Calculations on a complex of a hafnium dopant on a lanthanum site and a lanthanum vacancy defect in A-type lanthana (charge -3, spin 1/2, about C1 symmetry, nucleus: La with 7 O at 2.32 to 2.90 Å, 3.75 Å from the atom with the most spin) with PBEsol on HSE06 geometries (remark: not fully relaxed; probably depends on the cell's size; the isotropic part lacks core polarization) yield an A_iso(¹³⁹La) of 40.3 MHz and an anisotropic HF constant b of ¹³⁹La (defined by A∥ = a + 2b) of 5.59 MHz.